{"compound": "Mg2Cd3Se5 (1110) surface", "space_group": "I-4m2, no. 119", "method": "r²SCAN", "r2SCAN-calculated energy of nondissociative adsorption of H2 [eV]": -0.12}
{"compound": "BaCuO2 (111) surface", "space_group": "Cmcm, no. 63", "method": "r²SCAN", "r2SCAN-calculated energy of nondissociative adsorption of H2 [eV]": -0.09}
{"compound": "Hf3TiO8 (001) surface", "space_group": "I-42m, no. 121", "method": "r²SCAN", "r2SCAN-calculated energy of nondissociative adsorption of H2 [eV]": -0.09}
{"compound": "MgZrIn2 (001) surface", "space_group": "I4/mmm, no. 139", "method": "r²SCAN", "r2SCAN-calculated energy of nondissociative adsorption of H2 [eV]": -0.37}
{"compound": "LuMoO4Cl (001) surface", "space_group": "P-1, no. 2", "method": "r²SCAN", "r2SCAN-calculated energy of nondissociative adsorption of H2 [eV]": -0.16}
{"compound": "rocksalt YBi (110) surface", "method": "r²SCAN", "r2SCAN-calculated energy of nondissociative adsorption of H2 [eV]": -0.21}
{"compound": "PbTiO4 (100) surface", "space_group": "I41md, no. 109", "method": "r²SCAN", "r2SCAN-calculated energy of nondissociative adsorption of H2 [eV]": -0.12}
{"compound": "CaZnBi2 (102) surface", "space_group": "P4/nmm, no. 129", "method": "r²SCAN", "r2SCAN-calculated energy of nondissociative adsorption of H2 [eV]": -0.13}
{"compound": "orthorhombic perovskite CaIrO3 (010) surface", "method": "r²SCAN", "r2SCAN-calculated energy of nondissociative adsorption of H2 [eV]": -0.65}
{"compound": "Sc4As3Se (010) surface", "space_group": "Cmmm, no. 65", "method": "r²SCAN", "r2SCAN-calculated energy of nondissociative adsorption of H2 [eV]": -0.14}
{"compound": "Zr5Pb3Si", "space_group": "P63/mcm", "system": "(10-10) surface", "method": "r²SCAN", "r2SCAN-calculated energy of nondissociative adsorption of H2 [eV]": -0.31}
{"compound": "NbPd6Ag", "space_group": "P4/mmm", "system": "(001) surface", "method": "r²SCAN", "r2SCAN-calculated energy of nondissociative adsorption of H2 [eV]": -0.37}
{"compound": "Li2BaSnTe4 (100) surface", "space_group": "I-42m, no. 121", "method": "r²SCAN", "r2SCAN-calculated energy of nondissociative adsorption of H2 [eV]": -0.08}
{"compound": "chalcopyrite BeSiAs2 (102) surface", "method": "r²SCAN", "r2SCAN-calculated energy of nondissociative adsorption of H2 [eV]": -0.07}
{"compound": "BiScS3 (001) surface", "space_group": "Pnma, no. 62", "method": "r²SCAN", "r2SCAN-calculated energy of nondissociative adsorption of H2 [eV]": -0.06}
{"compound": "TiV2N (001) surface", "space_group": "P4/nmm, no. 129", "method": "r²SCAN", "r2SCAN-calculated energy of nondissociative adsorption of H2 [eV]": -0.15}
{"compound": "MgZn4Se5 (210) surface", "space_group": "I-4, no. 82", "method": "r²SCAN", "r2SCAN-calculated energy of nondissociative adsorption of H2 [eV]": -0.12}
{"compound": "Cu2IrO5 (100) surface", "space_group": "C2/c, no. 15", "method": "r²SCAN", "r2SCAN-calculated energy of nondissociative adsorption of H2 [eV]": -0.09}
{"compound": "Ni2FeO4 (310) surface", "space_group": "Fd-3m, no. 227", "method": "r²SCAN", "r2SCAN-calculated energy of nondissociative adsorption of H2 [eV]": -0.33}
{"compound": "orthorhombic LiCuVO4 (001) surface", "method": "r²SCAN", "r2SCAN-calculated energy of nondissociative adsorption of H2 [eV]": -0.12}
{"compound": "Hf2N", "space_group": "P42/mnm", "system": "(110) surface", "method": "r²SCAN", "r2SCAN-calculated energy of nondissociative adsorption of H2 [eV]": -0.34}
{"compound": "CuMg2InSe4", "space_group": "Cm", "system": "(010) surface", "method": "r²SCAN", "r2SCAN-calculated energy of nondissociative adsorption of H2 [eV]": -0.15}
{"compound": "Ag3VO4", "space_group": "C2/c", "system": "(11-1) surface", "method": "r²SCAN", "r2SCAN-calculated energy of nondissociative adsorption of H2 [eV]": -0.29}
{"compound": "Ti3Cu3O", "space_group": "Fd-3m", "system": "(111) surface", "method": "r²SCAN", "r2SCAN-calculated energy of nondissociative adsorption of H2 [eV]": -0.38}